Computed values

| formula | space group | case | theory | calculated band gap [eV] |
|---|---|---|---|---|
| SrAu$_{2}$Ge$_{2}$(110) slab | P4/nmm, #129 | 6.7 Å thick layer | HSE12s | 0.00 |